Simulation summary

[DFT (r2SCAN)] lutetium bismuth oxide (Lu₂BiO₂) [I4/mmm]: electronic density of states near the Fermi level (within about 0.2 eV) = 0.106 states/eV per atom
[DFT (PBEsol)] intermetallic Cu₂Zn₃ [Fdd2]: electronic density of states near the Fermi level (within about 0.2 eV) = 0.228 states/eV per atom
[DFT (PBEsol)] intermetallic MgYPd₄Sn₂ [R3̄m]: electronic density of states near the Fermi level (within about 0.2 eV) = 0.407 states/eV per atom
[hybrid DFT (HSE06)] intermetallic Sc₂Ni₂Zn [Immm]: electronic density of states near the Fermi level (within about 0.2 eV) = 0.470 states/eV per atom
[DFT (LDA)] MgZrNi2 [Fm-3m], (110) surface, 6.6 Å film: electronic density of states near the Fermi level (within about 0.2 eV) = 0.707 states/eV per atom
[optPBE-vdW] intermetallic TiTa₄Mo₅ [P4/mmm]: electronic density of states near the Fermi level (within about 0.2 eV) = 0.882 states/eV per atom
[vdW-DF-cx] intermetallic Co₂Fe [I4/mcm]: electronic density of states near the Fermi level (within about 0.2 eV) = 1.158 states/eV per atom, spin polarisation in the vicinity of the Fermi level = 4.77 %, maximum local spin moment = 1.683 μ_B
[DFT (r2SCAN)] Ti₅C₄O [Immm], (001) slab, 15.2 Å thin film: electronic density of states near the Fermi level (within about 0.2 eV) = 0.260 states/eV per atom